We ran HSE06 on V_Si-F_i in 4H-silicon carbide (P63mc, no. 186) (k configuration on the Si sublattice, M(q = -1) = 2 μ_B, M(q = -2) = 1 μ_B) (remark: the spin is unsure; such values missed their lab check) and found that its emission FWHM at 0 K for hole capture in charge state -2 is 0.34 eV.
When Sr_Hf-V_O in baddeleyite-type hafnia (oxygen site having 3 hafnium neighbours, mean distance 2.08 Å, excess of spin-up over spin-down worth 1 μB at charge -1 and 0 μB at charge -2) is calculated with r²SCAN (remark: the host also self-traps holes; such values missed their lab check), the emission FWHM at 0 K for hole capture in charge state -2 is 0.47 eV.
When V_O-V_Zr in ordered Hf0.5Zr0.5O2 (Pc, no. 7) (at an O site coordinated by 1 Hf and 2 Zr (mean distance 2.11 Å), magnetic moment 1 μB in charge state -1 and 0 μB in charge state -2) is calculated with DD-r²SCAN (remark: one charge is never the lowest (negative U); such values missed their lab check), the emission FWHM at 0 K for electron capture in charge state -1 is 0.59 eV.
We ran HSE06 on the point defect Zr_i in baddeleyite (zirconium dioxide) (spin-polarized, total moment 0 μB at charge state +2 and 1 μB at charge state +1) (remark: a lower electronic state was found; the host also self-traps holes; such values missed their lab check) and found that its emission FWHM at 0 K for hole capture in charge state +1 is 0.47 eV.
When a vacancy of Ga next to interstitial H in zinc-blende GaAs (F-43m) (net spin 1 μB at charge -1 and 0 μB at charge -2) is calculated with DD-r²SCAN (remark: such values missed their lab check), the emission FWHM at 0 K for electron capture in charge state -1 is 0.12 eV and the emission FWHM at 0 K for hole capture in charge state -2 is 0.09 eV.
When Be on Ga's site next to a vacancy of Ga in wurtzite GaN (P63mc) (net spin 2 μB at charge -2 and 1 μB at charge -3) is calculated with r²SCAN (remark: the pair isn't bound at some charges; such values missed their lab check), the emission FWHM at 0 K for hole capture in charge state -3 is 0.30 eV.